Calculations on C8H10Br3Cu2NO2 (P-1, triclinic) with hybrid DFT (HSE06) yield a calculated min. direct gap of 1.40 eV, a calculated band gap including spin-orbit coupling of 1.37 eV and a calculated minimum direct band gap with spin-orbit coupling of 1.39 eV. With hybrid DFT (HSE06), we obtain for Sr5P4 (Cmce) a calculated min. direct gap of 1.85 eV and a calculated band gap including spin-orbit coupling of 1.49 eV. With hybrid DFT (HSE06), we obtain for Ag3TaSe4 (P-43m, cubic) a calculated min. direct gap of 2.93 eV, a calculated band gap including spin-orbit coupling of 2.45 eV and a calculated minimum direct band gap with spin-orbit coupling of 2.90 eV. Calculations on C40H28N2NiO6 (P-1, triclinic) with hybrid DFT (HSE06) yield a calculated min. direct gap of 2.18 eV. Calculations on Ra5TeS4 (C2/m, monoclinic) with r2SCAN+rVV10 yield a calculated min. direct gap of 2.32 eV and a calculated band gap including spin-orbit coupling of 2.11 eV. With hybrid DFT (HSE06), we obtain for BaTeS2 (Imm2, orthorhombic) a calculated min. direct gap of 1.86 eV, a calculated band gap including spin-orbit coupling of 1.64 eV and a calculated minimum direct band gap with spin-orbit coupling of 1.89 eV. With hybrid DFT (HSE06), we obtain for SrMg(CO3)2 (R-3, rhombohedral) a calculated min. direct gap of 7.27 eV and a calculated band gap including spin-orbit coupling of 7.06 eV. Calculations on La2ScCrSe6 (P21/c, monoclinic) with hybrid DFT (HSE06) yield a calculated min. direct gap of 1.21 eV. With hybrid DFT (HSE06), we obtain for Cs3Sr2PbBr9 (P-3m1) a calculated min. direct gap of 4.94 eV, a calculated band gap including spin-orbit coupling of 4.13 eV and a calculated minimum direct band gap with spin-orbit coupling of 4.20 eV. Calculations on GaCrS3 (C2/c, monoclinic) with hybrid DFT (HSE06) yield a calculated min. direct gap of 2.01 eV. Calculations on Hg2AsCl (Pmma) with hybrid DFT (HSE06) yield a calculated min. direct gap of 1.01 eV, a calculated band gap including spin-orbit coupling of 1.09 eV and a calculated minimum direct band gap with spin-orbit coupling of 1.09 eV. With hybrid DFT (HSE06), we obtain for LiBaLaBr6 (P-31c, trigonal) a calculated min. direct gap of 5.62 eV, a calculated band gap including spin-orbit coupling of 5.44 eV and a calculated minimum direct band gap with spin-orbit coupling of 5.53 eV. Calculations on LiTl2MnI6 (P-1) with hybrid DFT (HSE06) yield a calculated min. direct gap of 0.19 eV. Calculations on Rb2NaAlP2 (Ibam, orthorhombic) with hybrid DFT (HSE06) yield a calculated min. direct gap of 2.59 eV and a calculated band gap including spin-orbit coupling of 2.31 eV. Calculations on Na2Sc2TeS6 (C2/m, monoclinic) with hybrid DFT (HSE06) yield a calculated min. direct gap of 2.83 eV, a calculated band gap including spin-orbit coupling of 2.65 eV and a calculated minimum direct band gap with spin-orbit coupling of 2.67 eV. With hybrid DFT (HSE06), we obtain for RbNaTl2I4 (P2/m, monoclinic) a calculated min. direct gap of 3.45 eV, a calculated band gap including spin-orbit coupling of 3.10 eV and a calculated minimum direct band gap with spin-orbit coupling of 3.10 eV. With hybrid DFT (HSE06), we obtain for NaAg2F3 (Pmmn, orthorhombic) a calculated min. direct gap of 2.54 eV and a calculated band gap including spin-orbit coupling of 2.11 eV. With DFT (r2SCAN), we obtain for TlLuSiS4 (P212121) a calculated min. direct gap of 3.05 eV and a calculated band gap including spin-orbit coupling of 2.81 eV. With hybrid DFT (HSE06), we obtain for YSe2 (Immm) a calculated min. direct gap of 1.49 eV and a calculated band gap including spin-orbit coupling of 0.89 eV. With hybrid DFT (HSE06), we obtain for Rb3VS4 (Pnma) a calculated min. direct gap of 2.73 eV and a calculated band gap including spin-orbit coupling of 2.73 eV. Calculations on LiTlP2O7 (P21, monoclinic) with DFT (r2SCAN) yield a calculated min. direct gap of 3.38 eV and a calculated band gap including spin-orbit coupling of 3.12 eV. Calculations on K2Ca4USi4O16 (P-1, triclinic) with hybrid DFT (HSE06) yield a calculated min. direct gap of 4.01 eV, a calculated band gap including spin-orbit coupling of 3.90 eV and a calculated minimum direct band gap with spin-orbit coupling of 3.90 eV. Calculations on RbIn2PaBr8 (P2/m, monoclinic) with hybrid DFT (HSE06) yield a calculated min. direct gap of 1.65 eV, a calculated band gap including spin-orbit coupling of 1.42 eV and a calculated minimum direct band gap with spin-orbit coupling of 1.45 eV. With hybrid DFT (HSE06), we obtain for Ra2MnB6O12 (R-3, rhombohedral) a calculated min. direct gap of 5.12 eV and a calculated band gap including spin-orbit coupling of 4.88 eV.